First-principles data

When AuSe2Cl [Cmcm] (temperature: 300, doping: 20) is calculated with a constant relaxation time in r2SCAN with spin-orbit coupling, the thermopower at 300 K for electron doping of 10²⁰ cm⁻³ within the constant scattering time approximation is 0 uV/K and the thermopower at 300 K for hole doping of 10²⁰ cm⁻³ within the constant scattering time approximation is 8 uV/K.
We ran DFT (r2SCAN) on FeTe [Amm2] and found that its maximum local moment m_max is 3.12 Bohr magnetons, its spontaneous magnetization is 0.00 T, its modulus of the electron spin polarization P(EF) is 0.0 % and its energy by which FM order is favored over the best competing order is -100 meV per magnetic atom. Experimentally, FeTe (P4/nmm) has an ordered moment of 2 μB (for Fe).
When Cu2SnS2 [P-3m1] is calculated with DFT (r2SCAN), the volume is 18.1 Å3/atom.
We ran DFT (r2SCAN) on NaAlSnS4 [I-4] (no spin) and found that its volume is 25.7 Å3/atom.
When ordered K0.5Na0.5Al2Ge [P4/nmm] is calculated with DFT (r2SCAN), the formation energy per atom is -0.16 eV/atom.
When TlLaSe2 [P63/mmc] is calculated with r2SCAN+rVV10, the average electron effective mass is 1.16 m0.
We ran r2SCAN+D4 on Bi2CdS4 [Fd-3m] and found that its theoretical smallest valence-to-conduction band separation at the same k-point is 2.06 eV.
We ran HSE06 with spin-orbit coupling on BaTl2H2 [P-3m1] and found that its energy gap Eg from HSE06 with spin-orbit interaction is 0.12 eV and its topological bandgap Eg,topo (HSE06) is 0.00 eV.
We ran DFT (PBE) on PbSnTa2S4 [P-3m1] and found that its density is 7.76 g/cm^3, its ΔE vs. competing phases is 13 meV per atom, its crystal binding energy relative to isolated atoms is 5.20 eV/atom and its density of states at the Fermi energy is 0.32 per eV per atom.
We ran hybrid DFT (HSE06) on RbZn2AsTe [P4/mmm] and found that its magnetic moment per atom is 0.00 μ_B/atom.
When Y2OsBr2 [R-3m] is calculated with rev-vdW-DF2, the volume is 27.2 Å3/atom.
When La2ScRu [Pnma] is calculated with DFT (PBEsol), the formation energy per atom is -0.19 eV/atom.
When LiSrBi2Br [Pmmn] is calculated with r2SCAN+rVV10, the solar absorptance of a flat surface is 34 %, the plasmonic quality factor −ε1/ε2 at 633 nm is 5.88, the reflectance (633 nm) is 70 %, the visible light transmission (VLT) at 10 nm film thickness is 82 % and the ΔR between polarizations at 633 nm is 75 points.
When LuScRh2 [Fm-3m] is calculated with phonons alone in r2SCAN, at 300 K, the mean free path of conduction electrons at 300 K with the r2SCAN meta-GGA is 46.4 nm.
When SrIrP [P213] is calculated with anisotropic Eliashberg theory in PBEsol, the critical temperature within the anisotropic Migdal–Eliashberg formalism is 0.0 K.
We ran DFT (r2SCAN) on SbBO3 [P21/c] and found that its formation energy per atom is -1.94 eV/atom.